First-principles data

r²SCAN+rVV10 gives C14H17N3O3 (#2) an electrons per atom (filled shells, N 2p) of 2.8 and a band centre from the valence band top (filled shells, N 2p) of -5.56 eV. DFT-r2SCAN gives Sr3In7Ga2 (#65) a reflectance (450 nm) of 61 %, a reflectance (550 nm) of 64 %, a reflectance (633 nm) of 62 % and a reflectance (650 nm) of 62 %.